First-principles data

1. amorphous InGaZnO4 of low density (4.75 g/cm³), Zn atom (bonded to 3 O; 3.06 Å from the defect) at an O vacancy holding one H (charge -1; as H on metal; the missing O was bonded to 1 In and 2 Ga; nearest metals Ga at 1.6 Å, Ga at 1.8 Å, In at 2.3 Å, Zn at 3.2 Å and Zn at 3.2 Å): DFT-r2SCAN (remark: such values missed their lab check; a learned potential made the glass; metals trap two of the electrons, and in HSE06 such forms are almost never as stable as charge +1) quadrupole coupling C_Q of ⁶⁷Zn 48.0 MHz, field-gradient asymmetry η 0.28
2. silanol-terminated SiO₂ (α-cristobalite, (101) face) with 4.9 single ≡Si–OH sites per nm², C atom (in C7H11Ru; bonded to 3 H and C; one of 2 alike) of the adsorbed product of the step O-H* + Ru(EtCp)(dmpd) → O-Ru(dmpd)* + EtCpH (dmpd = 2,4-dimethylpentadienyl), coverage 0.61 × 10¹⁴ cm⁻²: HSE06 ΔSCF on r2SCAN+rVV10 geometries (remark: its lab check passed, but had no case like this; the product may have lower forms) core-level C 1s binding energy (from the vacuum level of the adsorbate-free surface, calibrated to one measured line) 290.56 eV
3. clean (0001) surface of ruthenium, reaction CoCp(CO)2 → Co(C5H5)(CO)* + CO* (CoCp(CO)2 = dicarbonyl(cyclopentadienyl)cobalt) at a full inhibitor layer of aniline (bound by aniline → C6H6N* + ½ H2; 1.9 per nm²), less one molecule per cell,, surface cell area 1.57 nm²: r2SCAN+rVV10 Bader charge of the reacting Co atom at the transition state 0.57 e, Bader charge of the reacting C atom at the transition state 0.73 e
4. HfO2 [Pca21], vacancy of Hf, charge -1, spin 1/2, about C1 symmetry, nucleus: Hf with 7 O at 2.08 to 2.29 Å, 2.97 Å from the atom with the most spin: r2SCAN on HSE06 geometries (remark: the state is in doubt; the electron may be partly the host's own; the isotropic part lacks core polarization) isotropic ¹⁷⁷Hf hyperfine coupling a 26.4 MHz, axial ¹⁷⁷Hf hyperfine coupling b (A∥ = a + 2b) 3.98 MHz